DFT results

r2SCAN gives CdSe (space group F-43m) (in tension along [111], other stresses relaxed) a shortest Cd-Se distance (among the unstrained crystal's neighbours, at the highest stress) of 2.68 Å and a longest Cd-Se distance (among the unstrained crystal's neighbours, at the highest stress) of 2.98 Å.